Calculated properties

## surface reaction MoONCl₂(ads) → MoOCl₂(ads) + N(ads) on the Mo/N termination of β-Mo₂N(001)
harmonic transition-state theory on optB88-vdW//rev-vdW-DF2 results
remark: the same calculation in rev-vdW-DF2 missed its lab check on barriers
log10 k_fwd (s⁻¹) at 200 °C: -4.3
log10 k_fwd (s⁻¹) at 300 °C: -1.2
log10 k_fwd (s⁻¹) at 400 °C: 1.0
log10 of the reverse reaction rate per site in s⁻¹ at unit coverages and 300 °C: 0.2